r²SCAN+rVV10 predicts that BrCl<sub>2</sub>Se<sub>6</sub> [Cm] has a volume per atom of 26.5 Å3/atom.
r²SCAN predicts that BiO<sub>6</sub>PaRa<sub>2</sub> [C2/m] has a volume per atom of 18.0 Å3/atom.